[ωB97M-V//ωB97X-D3(BJ)] gas-phase dissociative electron attachment e⁻ + HfCpH → HfH⁻ + Cp (remark: not checked against measurements; a ground state's spin is unsure; spin-contaminated; a structure keeps a stray imaginary mode): thermochemical threshold E_th(0 K) = 4.32 eV
[scalar-relativistic r2SCAN] an isolated pair of neutral Ba and Re atoms, lowest electronic state found, positive if the Re end is positive: permanent dipole moment (PDM) at R = 0.9 Å = 2.08 D, permanent dipole moment (PDM) at R = 1 Å = -0.10 D, permanent dipole moment (PDM) at R = 1.1 Å = -1.74 D, permanent dipole moment (PDM) at R = 1.2 Å = -1.50 D, permanent dipole moment (PDM) at R = 1.3 Å = -1.00 D, permanent dipole moment (PDM) at R = 1.4 Å = -1.06 D
[r2SCAN+rVV10//rev-vdW-DF2] loss of one H atom from adsorbed CNC(CH3)NC to the Co(0001) surface, leaving CNC(CH2)NC* and H* (remark: the same calculation in rev-vdW-DF2 missed its lab check): activation energy (E_a) relative to the adsorbed reactant state = 1.53 eV
[transition-state theory with Eckart tunneling on r2SCAN-D4//ωB97X-D3(BJ)] the gas-phase protolysis MoF6 + HCl → MoClF5 + HF (remark: the same calculation in ωB97M-V missed its lab check on rates; part of the path wasn't followed, so the barrier may be higher): log10(k_∞/cm³ molecule⁻¹ s⁻¹) at 100 °C = -23.9, log10(k_∞/cm³ molecule⁻¹ s⁻¹) at 200 °C = -21.5, log10(k_∞/cm³ molecule⁻¹ s⁻¹) at 300 °C = -20.0, log10(k_∞/cm³ molecule⁻¹ s⁻¹) at 400 °C = -18.8
[PBEsol ΔSCF on r2SCAN+rVV10 geometries] α-cristobalite SiO2(101) with 4.9 single silanols per nm², C atom (bonded to 3 H and C; one of 4 alike) of intact adsorbed Hf(OEt)4, coverage 0.61 per nm² (remark: its lab check passed, but had no case like this; at best metastable, as a reacted form is lower): E_B(C 1s) (adsorbate-free surface E_vac = 0, calibrated to one experimental line) = 290.11 eV
[HSE06 on r2SCAN+rVV10 geometries] wurtzite AlN containing 16.7 at.% scandium relative to total cations, (0001)-oriented film at +1% epitaxial strain, biaxial, one Al40Sc8N48 special quasirandom structure, uniform switching through the hexagonal layered (h-BN-type) phase: calculated bandgap energy (at the transition state) = 3.21 eV
[LAK on r2SCAN geometries] a-InGaZnO4 at a low density of 4.75 g/cm³, Zn atom (neighbours O at 1.93, 1.95, 2.01 and 2.03 Å; nearest metal Zn at 2.81 Å; 2.49 Å from the defect) at an O vacancy (charge +1; the missing O was bonded to 2 In and 1 Ga; nearest metals In at 1.6 Å, Ga at 1.9 Å, Zn at 2.5 Å, In at 2.8 Å and Ga at 3.0 Å) (remark: not checked against measurements; a learned potential made the glass; the isotropic part lacks core polarization; this form is never the stable one in HSE06): a_iso(⁶⁷Zn) = -15.1 MHz, principal ⁶⁷Zn hyperfine coupling constant of smallest magnitude = -12.7 MHz, zinc-67 principal hyperfine parameter A of intermediate magnitude = -15.1 MHz, ⁶⁷Zn hyperfine principal value (largest in magnitude) = -17.6 MHz
[DFT (PBEsol)] S grain-boundary diffusion in fcc Ag along the Σ5 (210)[001] symmetric tilt boundary (remark: the same calculation in r2SCAN missed its lab check; may depend on the cell's width): segregation energy relative to the most stable site in bulk Ag (negative = favourable) = -0.64 eV
[r2SCAN meta-GGA] tetragonal rutile tin dioxide, complex of a H interstitial and a missing Sn atom (H_i–v_Sn), ground-state configuration in each charge state (remark: not checked against measurements): minimum principal component of the elastic dipole tensor, charge state -3, Fermi level at the valence band maximum (positive for expansion) = 5.0 eV, middle principal elastic dipole moment at charge -3, Fermi level at VBM (sign convention: positive expands the crystal) = 10.0 eV, largest eigenvalue of the defect force-dipole tensor at charge -3, with the Fermi level at the valence band edge (positive when the defect expands the lattice) = 11.7 eV
[HSE06+D3(BJ)] S monovacancy near the interface of h-BN-capped monolayer MoS2, 1.5 Å inside the 1L-MoS2 from interface 2, site with 3 bonds to Mo (remark: one site in one model; includes a wider rearrangement of the stack; not converged with the cell's size; a broken-symmetry spin state; this method missed its lab check): vertical level above valence band of monolayer MoS2 (charge 0 to -1) = 1.62 eV, E_rel (q: 0 → -1, after the vertical transition) = 0.13 eV, vertical level above valence band of monolayer MoS2 (charge -1 to 0) = 1.35 eV, E_rel (q: -1 → 0, after the vertical transition) = 0.14 eV, mass-weighted structural difference between the equilibrium geometries in charge states 0 and -1 = 48.5 amu^½ Å
[r2SCAN + T-matrix and Boltzmann transport] zinc-blende InP [F-43m], Sb on In's site, charge +1, 1 unpaired electron, no free-carrier scattering, 1e20 defects/cm³ (remark: this method missed its lab check on dopants that give free carriers; the defect's scattering is probably a little low; leaves out scattering by the defect's spin or reorientation): ⟨τ_ph-def⁻¹⟩ at 0.5 THz = 0.42 ns⁻¹, ⟨τ_ph-def⁻¹⟩ at 1 THz = 16 ns⁻¹, ⟨τ_ph-def⁻¹⟩ at 1.5 THz = 120 ns⁻¹, ⟨τ_ph-def⁻¹⟩ at 2 THz = 42 ns⁻¹, ⟨τ_ph-def⁻¹⟩ at 3 THz = 17 ns⁻¹
[r2SCAN meta-GGA] amorphous In2O3, In atom (bonded to 6 O; 3.52 Å from the defect) at an O vacancy holding two H (charge +2; as one H on metal and a hydroxyl; the missing O was bonded to 4 In; nearest metals In at 2.0 Å, In at 2.1 Å, In at 2.7 Å, In at 2.8 Å and In at 3.8 Å) (remark: not checked against measurements; a learned potential made the glass; without the cell's charged background, about 0.2 eV higher per unit of positive charge; with the core hole its sign may differ): In 1s binding energy shift in the initial-state approximation, relative to the In mean in the pristine film = -0.22 eV, initial-state In 1s core-level shift (CLS) from the same atom's binding energy in the pristine structure = -0.04 eV
[DD-RSH-CAM] cubic dysprosium oxide, F interstitial (F_i) (remark: a lower state may be missing; the host's gap may be too wide; this method missed its lab check; 4f levels left out): acceptor ionization energy (0/-1) = 1.60 eV, trap depth E_c − E_t (0/-1) = 5.13 eV
[r2SCAN+rVV10//rev-vdW-DF2] AlCl* dissociation to Al* and Cl* on Al-terminated Al3Ta(110) (remark: the same calculation in rev-vdW-DF2 missed its lab check; the saddle is mainly another motion than the bond's breaking): activation energy (E_a) relative to the adsorbed reactant state = 0.24 eV, apparent activation barrier, referenced to the gas-phase reactant = -1.62 eV
[rev-vdW-DF2] CH3CH2CH2C adsorbed on Rh(211) (remark: this method missed its lab check): formation energy referenced to gas-phase CH4 and H2 = 2.00 eV
[rev-vdW-DF2] Si-terminated TaSi2(10-12) with one Ta atom 3.3 Å below the surface replaced by As (remark: metastable, as a structure with a displaced host atom lies lower): height of As relative to the top atomic plane of the clean surface = -3.16 Å, off-site relaxation distance of arsenic = 0.70 Å, shortest d(As–Si) = 2.49 Å, shortest d(As–Ta) = 2.81 Å, Bader charge on As = -0.54 e, greatest distance moved by a host atom = 0.35 Å